DFT results

We ran transition-state theory on ωB97M-V//r2SCAN+rVV10 on the reaction O-H* + BCl3 → O-BCl2* + HCl on amorphous SiO<sub>2</sub> with 4.1 OH/nm² (in-plane cell area 1.45 nm², pressure of the gas 10 Pa) (remark: r2SCAN+rVV10 missed its lab check on sticking probabilities; one patch of a glass that a learned potential made; the slab has a lower form) and found that its log₁₀ of the net reaction rate per surface site (s⁻¹) at 150 °C, side reactions ignored is 4.3, its log₁₀ of the net reaction rate per surface site (s⁻¹) at 250 °C, side reactions ignored is 3.8, its log₁₀ of the net reaction rate per surface site (s⁻¹) at 350 °C, side reactions ignored is 3.3 and its log₁₀ of the net reaction rate per surface site (s⁻¹) at 450 °C, side reactions ignored is 2.9.

We ran DFT-r2SCAN on an O atom (bonded to 2 In and 1 Ga; 3.32 Å from the defect) at interstitial H (charge +1; as a hydroxyl; nearest metals In at 2.4 Å, In at 2.6 Å, Ga at 2.9 Å, In at 3.0 Å and Ga at 3.1 Å) in glassy InGaZnO<sub>4</sub> (remark: such values missed their lab check; a learned potential made the glass) and found that its ¹⁷O quadrupolar coupling constant C_Q is 4.59 MHz and its EFG asymmetry parameter η is 0.39.

We ran transition-state theory on rev-vdW-DF2//r2SCAN+rVV10 on the reaction O-H* + HfCp2Cl2 → O-Hf(C5H5)2Cl* + HCl (HfCp2Cl2 = dichlorobis(cyclopentadienyl)hafnium) at a full inhibitor layer of aniline (bound by aniline + OH* → C6H6N* + H2O; 4.2 per nm²), less one molecule per cell, on amorphous HfO<sub>2</sub> with 6.7 OH/nm² (in-plane cell area 1.19 nm², pressure of the gas 10 Pa) (remark: not checked against measurements; from a constrained structure, not a true saddle; one patch of a glass that a learned potential made; with estimated vibrations) and found that its log10 of the rate constant from the adsorbed state in s⁻¹ at 250 °C is -2.7.